With r²SCAN, we obtain for the tetragonal Y5Mg4Al (001) surface (#123) (Mg-terminated, with Y, Mg, Y, Mg, Y and Al beneath and, on the other side, Y-terminated, with Mg, Y and Al beneath) a mean surface energy of 1.01 J/m² and a mean tensile surface stress averaged over directions of 1.5 N/m.
Calculations on the (011) surface of Ag2NiGaF7 (Imma) (ending in F (out of 3 F) over F, 2 F, AgNi2Ga, 2 F, F, 3 F and F and, on the other side, ending in 2 F (out of 3 F) over F) with r²SCAN+U yield a mean surface energy of 0.54 J/m², an empty surface states below conduction bottom of 0.12 eV and a mean tensile surface stress averaged over directions of 1.3 N/m.
Calculations on the L21 GdAg2In (111) surface (Gd-terminated, with Ag beneath and, on the other side, Ag-terminated, with In beneath) with r²SCAN yield a mean surface energy of 1.13 J/m² and a mean tensile surface stress averaged over directions of 1.9 N/m.
With r²SCAN, we obtain for the (10-10) surface of ScAl3 (P63/mmc) (ending in Sc over Al and, on the other side, ending in 2 Al over Sc2Al2) a mean surface energy of 1.41 J/m² and a mean tensile surface stress averaged over directions of 1.2 N/m.
Calculations on the orthorhombic Ba3Ga3Si (011) surface (#44) (Ba-terminated, with Ga and Si beneath and, on the other side, Ba-terminated, with Ba, Ga and Ga beneath) with r²SCAN yield a mean surface energy of 0.72 J/m² and a mean tensile surface stress averaged over directions of 0.6 N/m.
With r²SCAN, we obtain for the (110) surface of L12 ZrRh3 (Pm-3m) (ending in ZrRh over 2 Rh and, on the other side, ending in 2 Rh over ZrRh) a mean surface energy of 2.44 J/m² and a mean tensile surface stress averaged over directions of 1.8 N/m.
Calculations on the trigonal La2NiPd3Ga2 (10-10) surface (#156) (terminated by a half-occupied layer of Ga, with LaNiPd beneath and, on the other side, terminated by a half-occupied layer of Ga, with LaPd2 beneath) with r²SCAN yield a mean surface energy of 1.30 J/m² and a mean tensile surface stress averaged over directions of 1.2 N/m.
With r²SCAN, we obtain for the orthorhombic La2Rh3Sn5 (110) surface (#72) (RhSn-terminated, with 2 Sn beneath and, on the other side, La-terminated, with Rh beneath) a mean surface energy of 1.20 J/m² and a mean tensile surface stress averaged over directions of 1.7 N/m.